DFT results

1. polar orthorhombic (Pca21) ZrO2 with Zn on 3.12% of the cation sites and compensating vacancies on 1.56% of the O sites, cell and ions relaxed to zero stress, single Zr31ZnO63 SQS cell: r2SCAN+rVV10 average transverse effective charge Z*_T of Zn 2.42 e, average transverse effective charge Z*_T of Zr 5.35 e, average transverse effective charge Z*_T of O -2.67 e
2. wurtzite ZnO doped with 8.33% Be on the cation sites, (0001) film, +1% biaxial strain, one Zn44Be4O48 SQS: r2SCAN+rVV10 mean BEC of Zn perpendicular to c 2.08 e, average cc component of the Born effective charge tensor of Zn 2.12 e, mean BEC of Be perpendicular to c 1.98 e, average cc component of the Born effective charge tensor of Be 1.98 e, mean BEC of O perpendicular to c -2.07 e, average cc component of the Born effective charge tensor of O -2.11 e
3. wurtzite ZnO doped with 25% Ca on the cation sites, (0001) film, -3% biaxial strain, one Zn36Ca12O48 SQS: r2SCAN+rVV10 mean BEC of Zn perpendicular to c 2.00 e, average cc component of the Born effective charge tensor of Zn 2.09 e, mean BEC of Ca perpendicular to c 2.28 e, average cc component of the Born effective charge tensor of Ca 2.33 e, mean BEC of O perpendicular to c -2.07 e, average cc component of the Born effective charge tensor of O -2.15 e
4. tetragonal (P42/nmc) ZrO2 with Zn on 3.12% of the cation sites and Mo on 3.12% of the cation sites, stress-free, one quasi-random Zr30ZnMoO64 cell: r2SCAN+rVV10 average transverse effective charge Z*_T of Zn 2.53 e, average transverse effective charge Z*_T of Zr 5.45 e, average transverse effective charge Z*_T of Mo 5.92 e, average transverse effective charge Z*_T of O -2.69 e
5. Zn and Si co-doped wurtzite Al0.75Sc0.25N (8.33% and 8.33% of cation sites, respectively), cell and ions relaxed to zero stress, single Al28Sc12Si4Zn4N48 SQS cell: r2SCAN+rVV10 mean BEC of Zn perpendicular to c 1.85 e, average cc component of the Born effective charge tensor of Zn 1.96 e, mean BEC of N perpendicular to c -2.71 e, average cc component of the Born effective charge tensor of N -2.87 e
6. Zn and Si co-doped wurtzite Al0.67Sc0.33N (8.33% and 8.33% of cation sites, respectively), cell and ions relaxed to zero stress, single Al24Sc16Si4Zn4N48 SQS cell: r2SCAN+rVV10 mean BEC of Zn perpendicular to c 1.84 e, average cc component of the Born effective charge tensor of Zn 2.00 e, mean BEC of N perpendicular to c -2.76 e, average cc component of the Born effective charge tensor of N -2.93 e
7. wurtzite ZnO doped with 33.3% Mg on the cation sites, (0001) film, 0% biaxial strain, one Zn32Mg16O48 SQS: r2SCAN+rVV10 mean BEC of Zn perpendicular to c 2.01 e, average cc component of the Born effective charge tensor of Zn 2.06 e, mean BEC of Mg perpendicular to c 1.89 e, average cc component of the Born effective charge tensor of Mg 1.97 e, mean BEC of O perpendicular to c -1.97 e, average cc component of the Born effective charge tensor of O -2.03 e
8. wurtzite ZnO with Li on 4.17% of the cation sites and Al on 4.17% of the cation sites, stress-free, one quasi-random Zn44Li2Al2O48 cell: r2SCAN+rVV10 mean BEC of Zn perpendicular to c 2.07 e, average cc component of the Born effective charge tensor of Zn 2.12 e, mean BEC of Li perpendicular to c 1.03 e, average cc component of the Born effective charge tensor of Li 1.08 e, mean BEC of Al perpendicular to c 2.65 e, average cc component of the Born effective charge tensor of Al 2.68 e
9. wurtzite ZnO doped with 25% Be on the cation sites, (0001) film, 0% biaxial strain, one Zn36Be12O48 SQS: r2SCAN+rVV10 mean BEC of Zn perpendicular to c 2.03 e, average cc component of the Born effective charge tensor of Zn 2.11 e, mean BEC of Be perpendicular to c 1.94 e, average cc component of the Born effective charge tensor of Be 1.95 e, mean BEC of O perpendicular to c -2.01 e, average cc component of the Born effective charge tensor of O -2.07 e
10. tetragonal (P42/nmc) Hf0.5Zr0.5O2 with Zn on 3.12% of the cation sites and compensating vacancies on 1.56% of the O sites, clamped to the polar phase's (111) plane at -2% biaxial strain, in its own lowest orientation, one quasi-random Zr16Hf15ZnO63 cell: r2SCAN+rVV10 (remark: the tetragonal cell is distorted, and is tetragonal only on average) average transverse effective charge Z*_T of Zn 2.33 e, average transverse effective charge Z*_T of Hf 5.18 e, average transverse effective charge Z*_T of Zr 5.30 e, average transverse effective charge Z*_T of O -2.62 e
11. tetragonal (P42/nmc) ZrO2:Zn with Zn at a cation-site fraction of 3.12% and compensating V_O at an O-site fraction of 1.56%, coherent with the (111) plane of the polar phase at 0% biaxial strain, in its own most stable orientation, one SQS supercell (Zr31ZnO63): r2SCAN+rVV10 average transverse effective charge Z*_T of Zn 2.35 e, average transverse effective charge Z*_T of Zr 5.41 e, average transverse effective charge Z*_T of O -2.70 e
12. wurtzite ZnO doped with 50% Mg on the cation sites, (0001) film, -2% biaxial strain, one Zn24Mg24O48 SQS: r2SCAN+rVV10 mean BEC of Zn perpendicular to c 1.95 e, average cc component of the Born effective charge tensor of Zn 2.04 e, mean BEC of Mg perpendicular to c 1.87 e, average cc component of the Born effective charge tensor of Mg 1.93 e, mean BEC of O perpendicular to c -1.91 e, average cc component of the Born effective charge tensor of O -1.98 e
13. wurtzite ZnO doped with 4.17% Sr on the cation sites, cell and ions relaxed to zero stress, single Zn46Sr2O48 SQS cell: r2SCAN+rVV10 mean BEC of Zn perpendicular to c 2.08 e, average cc component of the Born effective charge tensor of Zn 2.13 e, mean BEC of Sr perpendicular to c 2.41 e, average cc component of the Born effective charge tensor of Sr 2.48 e, mean BEC of O perpendicular to c -2.09 e, average cc component of the Born effective charge tensor of O -2.14 e
14. wurtzite ZnO with Si on 4.17% of the cation sites and compensating vacancies on 4.17% of the cation sites, stress-free, one quasi-random Zn44Si2O48 cell: r2SCAN+rVV10 mean BEC of Zn perpendicular to c 2.07 e, average cc component of the Born effective charge tensor of Zn 2.12 e, mean BEC of Si perpendicular to c 3.16 e, average cc component of the Born effective charge tensor of Si 3.25 e, mean BEC of O perpendicular to c -2.03 e, average cc component of the Born effective charge tensor of O -2.08 e